Computed values

| formula | space group | system | theory | result |
|---|---|---|---|---|
| InPt$_2$Ca$_2$ | Immm, orthorhombic | - | r2SCAN+SOC | electronic density of states near the Fermi level (within about 0.2 eV) 0.429 states/eV per atom |
| Sn$_2$AgNi | P2$_1$/m, monoclinic | uniaxial [010] strain of -4.5% | GGA-PBEsol | electronic density of states near the Fermi level (within about 0.2 eV) 0.373 states/eV per atom; strain energy E$_s$ 2.201 meV per atom; uniaxial stress (+ tensile, − compressive) -0.765 GPa |
| InPt$_5$Ge | P4/mmm, tetragonal | (001)-plane biaxial strain: +1.5% | LDA+SOC | electronic density of states near the Fermi level (within about 0.2 eV) 0.552 states/eV per atom |
| GaCu$_4$Zr | F-43m, cubic | - | r2SCAN-L | electronic density of states near the Fermi level (within about 0.2 eV) 0.656 states/eV per atom |